grain boundary diffusion of Cu along the Σ3(111)[1-10] symmetric tilt boundary of fcc Al; PBEsol (remark: the same calculation in r2SCAN missed its lab check); migration barrier of the pair of substitutional Cu and a vacancy on Al sites (along [1-10]) 0.52 eV; migration barrier of the pair of substitutional Cu and a vacancy on Al sites (along [11-2]) 0.52 eV; migration barrier of the Cu interstitial or interstitialcy (along [1-10]) 0.47 eV; migration barrier of the Cu interstitial or interstitialcy (along [11-2]) 0.47 eV